Calculated properties

| Compound | Space group | Case | Method | Bulk modulus K [GPa] |
|---|---|---|---|---|
| TiPd2O6 | P-31m | on the lattice of ZrPd2O6 | GGA-PBEsol | 150 |
| ZnSiBiSb | I212121 | - | MACE-MPA-0 (machine-learned potential) | 47 |
| Cd₃SbBr₃ | Pm | - | r²SCAN | 12 |
| Pb₅Cd₂Se₂Te₅ | R3m | - | MACE-MPA-0 (machine-learned potential) | 42 |
| Hf₂GeAs₃ | P4̄m2 | - | PET-MAD-S 1.6 (machine-learned potential) | 102 |
| Ni₂CuGa | P4/mmm | - | HSE | 173 |
| MnCoSi | P6̄2m | - | MACE-MPA-0 (machine-learned potential) | 157 |
| Mg₂RhAl₃ | R3̄m | at p = 10 GPa | r²SCAN | 141 |